DFT results

crystal	space group	case	method	ionization energy [eV]	experiment
tetragonal BiBrO4Sc2(1 0 1)	P4/mmm	d_slab = 10.8 Å	DFT (r2SCAN)	5.7	-
beta-Mn2V2O7	C2/m	(110) surface, 10.2 Å film	DFT (PBE)	5.6	Mn2V2O7 (phase not stated): ionisation energy = 5.5 eV (film, UPS)
MoSe2	-	sheet	DFT (PBEsol)	5.4	-
β-NaFeO2-type magnesium silicon nitride(1 0 0)	-	d_slab = 13.3 Å	DFT (PBE)	4.8	-